[LDA] TaWS4 in P-6m2, -2% biaxial strain in the (0001) plane: density of states within about 0.2 eV of the Fermi level = 0.390 states/eV per atom
[GGA-PBE] HfNiGe2Si2 in F222, No. 22, under an applied pressure of 1.5 GPa: density of states within about 0.2 eV of the Fermi level = 0.563 states/eV per atom
[r²SCAN] Li2NbBiSe6 in R-3, No. 148, under an applied pressure of 6 GPa: density of states within about 0.2 eV of the Fermi level = 0.450 states/eV per atom
[r²SCAN] RhCuAl2 in P4mm, No. 99: density of states within about 0.2 eV of the Fermi level = 0.388 states/eV per atom, mean Fermi velocity = 5.135 10⁵ m/s
[LDA] tetragonal WSi2 in I4/mmm, -0.5% biaxial strain in the (001) plane: density of states within about 0.2 eV of the Fermi level = 0.089 states/eV per atom
[GGA-PBEsol] MnFe in P4/nmm, +1.5% biaxial strain in the (001) plane: density of states within about 0.2 eV of the Fermi level = 1.379 states/eV per atom, mean Fermi velocity = 1.827 10⁵ m/s, spin polarisation near the Fermi level = 51.06 %, largest spin moment on one atom = 2.199 μB, energy relative to the unstrained cell = 3.917 meV/atom, mean in-plane stress, positive in tension = 3.883 GPa
[GGA-PBE] half-Heusler MgAuSn, under an applied pressure of 4.5 GPa: density of states within about 0.2 eV of the Fermi level = 0.335 states/eV per atom, mean Fermi velocity = 10.20 10⁵ m/s, Drude plasma energy (mean over directions) = 6.722 eV, resistivity times mean free path, ρλ (mean over directions) = 11.88 10⁻¹⁶ Ω m²
[GGA-PBEsol] Al2WMo in C2/m, No. 12, (001) biaxial strain, ε∥ = +2%, ε⊥ = 0: density of states within about 0.2 eV of the Fermi level = 0.526 states/eV per atom, mean Fermi velocity = 6.217 10⁵ m/s, energy relative to the unstrained cell = 17.01 meV/atom, mean in-plane stress, positive in tension = 8.791 GPa
[LDA] TiTaCo6 in P4/mmm, +4.5% biaxial strain in the (100) plane: density of states within about 0.2 eV of the Fermi level = 1.347 states/eV per atom, spin polarisation near the Fermi level = -39.82 %, largest spin moment on one atom = 0.922 μB
[SCAN] Sr2WReO6 in Fm-3m, No. 225: density of states within about 0.2 eV of the Fermi level = 0.308 states/eV per atom
[GGA-PBEsol] VNb2CN2 in P3m1, No. 156, at the lattice parameters of TiNb2CN2: density of states within about 0.2 eV of the Fermi level = 0.561 states/eV per atom
[rev-vdW-DF2] Ge2Ga2Te5 in P-3m1: density of states within about 0.2 eV of the Fermi level = 0.383 states/eV per atom
[PW91] TaNbAl6 in P4/mmm, No. 123: density of states within about 0.2 eV of the Fermi level = 0.542 states/eV per atom
[PBE+rVV10L] SnGe7 in Pmm2: density of states within about 0.2 eV of the Fermi level = 0.047 states/eV per atom
[GGA-PBEsol] As2GaAl2N5 in R3m: density of states within about 0.2 eV of the Fermi level = 0.363 states/eV per atom
[rVV10] Si4CGe3 in Amm2, No. 38, +1.6% axial strain along [010] at fixed cross-section (remark: doubtful): density of states within about 0.2 eV of the Fermi level = 0.121 states/eV per atom